HSE06-D3//r2SCAN+rVV10 predicts that BH₃ adsorbed on the fluorinated m-HfO₂(-111) surface with a surface F density of 18.3 nm⁻² (coverage 0.76 × 10¹⁴ cm⁻², molecular state) (remark: not checked against measurements; the surface is metastable, as it has a lower form) has an adsorption energy referenced to half a gas-phase B₂H₆ molecule of 0.27 eV.
RPBE//r2SCAN+rVV10 predicts that the reaction As4(g) → As4* (adsorption of a growth species) on hydrogen-covered InP(001)-(2×2) surface (one H on each dimer, 1.39 nm² cell) (remark: not checked against measurements) has an adsorption energy (negative if bound) of 0.30 eV.
rev-vdW-DF2//r2SCAN+rVV10 gives AlMe2Cl adsorbed on Si(100)-(2×1), with one NH2 and one H on each dimer, and every NH2 on the same side of the row (coverage 0.85 per nm², intact) (remark: not checked against measurements) an adsorption energy relative to ½ [AlMe2Cl]2 of -0.87 eV.
rev-vdW-DF2//r2SCAN+rVV10 gives AlMe3 adsorbed on α-cristobalite SiO2(101) with 4.9 OCH3 per nm² (coverage 0.61 × 10¹⁴ cm⁻², molecular state) (remark: not checked against measurements; at best metastable, as a reacted form is lower in r2SCAN+rVV10) an adsorption energy referenced to half a gas-phase Al2Me6 dimer of -0.39 eV.